First-principles data

Cu3AsTe4 (I-42m), +1% uniaxial strain along [100] | PET-OMat-S (machine-learned potential) (remark: metallic, and in good metals electrons carry most of the heat; the lattice part leaves out scattering by electrons, so may be too high) | lattice thermal conductivity at 300 K, averaged over x, y and z 3.959 W/(m·K) | lattice thermal conductivity perpendicular to the c axis at 300 K 4.289 W/(m·K) | c-axis lattice thermal conductivity at 300 K 3.301 W/(m·K) | mean phonon thermal conductivity κ_ph at 300 K, excluding phonon-isotope scattering 4.011 W/(m·K) [measured: unstrained Cu3AsTe4 (phase not stated): thermal conductivity = 5.9 W/(m K) (300 K)]
tetragonal K2 Mg2 P1 Sb1 (P4mm), 1/1 SL | r²SCAN | lattice thermal conductivity at 300 K, averaged over x, y and z 2.845 W/(m·K) | lattice thermal conductivity perpendicular to the c axis at 300 K 3.581 W/(m·K) | c-axis lattice thermal conductivity at 300 K 1.375 W/(m·K) | mean phonon thermal conductivity κ_ph at 300 K, excluding phonon-isotope scattering 2.882 W/(m·K)